At the r²SCAN+rVV10 level, YMnInTe₃ (Pnma, No. 62) shows a mean Bader effective charge QB of Y of 1.83 e, a mean Bader effective charge QB of Mn of 0.85 e, a mean Bader effective charge QB of In of 0.59 e and a mean Bader effective charge QB of Te of -1.09 e.